Simulation summary

1. α-cristobalite SiO2(101) with 4.9 single silanols per nm², reaction O-NbF4* + H2O → O-NbF3(OH)* + HF (co-reactant's ligand exchange; following O-H* + NbF5 → O-NbF4* + HF; the grafted Nb is bonded to one O and one OH of the surface), 1.63 nm² cell: transition-state theory on r²SCAN+rVV10 (remark: this method missed its lab check on barriers; the products lie above the transition state) log10 k for the surface reaction of the adsorbed reactant (k in s⁻¹, 400 °C) 5.9
2. β-Si3N4(0001) with 6.0 NH2 and 6.0 NH per nm², reaction N-H* + V(NMe2)4 → N-V(NMe2)3* + HNMe2 (first ligand exchange), 1.50 nm² cell: transition-state theory on ωB97M-V//r²SCAN+rVV10 (remark: r2SCAN+rVV10 missed its lab check on barriers) log10 k (s⁻¹) for barrier crossing from the adsorbed state, 100 °C -7.1, log10 k (s⁻¹) for barrier crossing from the adsorbed state, 200 °C -3.0, log10 k (s⁻¹) for barrier crossing from the adsorbed state, 300 °C -0.3, log10 k (s⁻¹) for barrier crossing from the adsorbed state, 400 °C 1.6
3. Ge(001)-(2×1):H surface, apart from the reacting sites, reaction Si2H5* + H* → SiH2* + SiH4(g) (elimination from an adsorbed fragment; the group's SiH3 leaves with the other site's H, and its Si atom bonds to that site) at the two atoms of one dimer (Ge-Si2H5 and Ge-H), periodic surface cell, 2.56 nm²: transition-state theory on HSE06-D3(BJ)//r²SCAN+rVV10 (remark: not checked against measurements; a lower path may exist; a spin crossing wasn't calculated) log10 of the rate constant in s⁻¹ at 300 °C -5.4, log10 of the rate constant in s⁻¹ at 400 °C -2.5, log10 of the rate constant in s⁻¹ at 500 °C -0.3
4. otherwise clean Si(001)-2×1 under −1.5% in-plane strain, reaction SiH2Cl* → SiH2* + Cl* (decomposition of an adsorbed fragment; the group's Cl moves to a surface Si atom that is three or more bonds from its site, and its Si atom bonds to a surface Si atom that is two bonds from its site) at the two atoms of one dimer (Si-SiH2Cl and Si-Cl), periodic surface cell, 2.29 nm²: transition-state theory on RPBE//r²SCAN+rVV10 (remark: r2SCAN+rVV10 missed its lab check on barriers; a state with two lone dangling bonds may have a lower, spin-polarized form; the reference surface relaxed to a lower form) log10 of the rate constant in s⁻¹ at 400 °C 6.9, log10 of the rate constant in s⁻¹ at 600 °C 8.0, log10 of the rate constant in s⁻¹ at 800 °C 8.7, log10 of the rate constant in s⁻¹ at 1000 °C 9.1